First-principles data

pyrite-type plumbic oxide (001) surface (space group Pa-3, no. 205), 5.4 Å film by DFT (LDA) → CBM depth below vacuum 7.1 eV
Na2AgCl3 (space group I4/mmm), (001) surface, 8.3 Å film by N12-SX → CBM depth below vacuum 2.1 eV
Mo4TiS8Se2, W-for-Mo substitution (W(Mo)) (site 2 of 4) in a sheet, 1 in 8 by DFT (r2SCAN) (remark: doubtful) → CBM depth below vacuum 5.7 eV
Cu2V2O7 (copper divanadate) (space group Fdd2, no. 43), (010) facet, 10.2 Å film by r2SCAN+D3(BJ) (remark: not the ground state) → CBM depth below vacuum 6.2 eV
In2AsBi (110) surface (space group I-42d, no. 122), 9.2 Å film by TASK → CBM depth below vacuum 3.5 eV
HfTeSe4 (space group P2/m, no. 10), atomically thin sheet, 3 layers by rVV10 → CBM depth below vacuum 4.9 eV
AlSCl (space group P3m1, no. 156), atomically thin sheet, 1 layer by r2SCAN+D3(BJ) (remark: doubtful) → CBM depth below vacuum 4.1 eV
SnZrO4 (001) surface (space group C2/c, no. 15), 3.8 Å film by hybrid DFT (HSE06) → CBM depth below vacuum 3.4 eV
In2GeS (110) surface (space group I-42d, no. 122), 4.2 Å film by DFT-PBEsol → CBM depth below vacuum 3.7 eV
hexagonal YH3O3 (0001) surface (space group P6_3/m, no. 176), 7.0 Å film by hybrid DFT (HSE06) → CBM depth below vacuum 1.0 eV
Ga2PBi (space group I-42d), (110) surface, 10.4 Å film by SCAN → CBM depth below vacuum 4.1 eV
Ag2Cu3F8 (space group C2/m), (110) surface, 15.3 Å film by hybrid DFT (HSE06) (remark: doubtful: the cells may differ in a second way, such as a distortion that only some of them made, so their differences needn't come from the stated change) → CBM depth below vacuum 4.5 eV
Ca6SeTe5 (010) surface (space group C2/m, no. 12), 13.2 Å film by DFT-PBEsol → CBM depth below vacuum 3.1 eV
alpha-VSr2O4 (100) surface, 3.8 Å film by hybrid DFT (HSE06) (remark: doubtful) → CBM depth below vacuum 1.4 eV
AuCsClF2 (100) surface (space group C2/m, no. 12), 9.4 Å film by HSEsol → CBM depth below vacuum 4.4 eV
ordered Ba0.5Ca0.5As (11-20) surface (space group P-6m2, no. 187), 11.8 Å film by TASK → CBM depth below vacuum 2.1 eV
NaFr2AsBr6 (110) surface (space group Fm-3m, no. 225), 15.6 Å film by HSE12 → CBM depth below vacuum 3.2 eV
PbMn2Br6, I substituting for Br (next to 3 Mn) in a sheet, 1 in 18 by hybrid DFT (HSE06) → CBM depth below vacuum 3.1 eV
SrTe2 (100) surface (space group I4/mcm, no. 140), 3.5 Å film by hybrid DFT (HSE06) → CBM depth below vacuum 3.5 eV
ordered W0.4Mo0.6S1.2Se0.8 (space group Cm, no. 8), atomically thin sheet, 2 layers by EV93 → CBM depth below vacuum 3.6 eV
La2GeI2, Br-for-I substitution (Br(I)) in a sheet, 1 in 14 by DFT (LDA) (remark: doubtful: the result may have an error that comes from the set-up or the analysis) → CBM depth below vacuum 4.9 eV
NaO (disodium peroxide) (space group Cmce, no. 64), (110) facet, 8.6 Å film by PBEsol+D3 → CBM depth below vacuum 0.7 eV
GdVO3 (space group Pnma), (100) surface, 11.2 Å film by DFT (r2SCAN) (remark: not the ground state) → CBM depth below vacuum 3.2 eV
BiSeBr (bismuth selenide bromide) (space group P3m1, no. 156), atomically thin sheet, 1 layer by HSE06+D3 (remark: doubtful) → CBM depth below vacuum 4.4 eV